L21 MgNi2Sb by the RPA on formation and cohesion (on PBEsol's orbitals) -> RPA-calculated E_form -0.27 eV/atom
LaB2N3 [P-62m] by the RPA on formation and cohesion (on PBEsol's orbitals) -> RPA-calculated E_form -1.32 eV/atom
LaPtGe3 [I4mm] by the RPA on formation and cohesion (on PBEsol's orbitals) -> RPA-calculated E_form -0.71 eV/atom
LiNiH3 [Pm-3m] by the RPA on formation and cohesion (on PBE's orbitals) -> RPA-calculated E_form -0.17 eV/atom, cohesive energy in the random-phase approximation 2.67 eV/atom
Y2NiGe2 [C2/m] by the RPA on formation and cohesion (on PBEsol's orbitals) -> RPA-calculated E_form -0.90 eV/atom
LaNiGe2 [Cmcm] by the RPA on formation and cohesion (on PBEsol's orbitals) -> RPA-calculated E_form -0.78 eV/atom
LaPtSn [P-62m] by the RPA on formation and cohesion (on PBEsol's orbitals) (remark: from white Sn) -> RPA-calculated E_form -1.13 eV/atom
Pt2PdSi [Imma] by the RPA on formation and cohesion (on PBEsol's orbitals) -> RPA-calculated E_form -0.53 eV/atom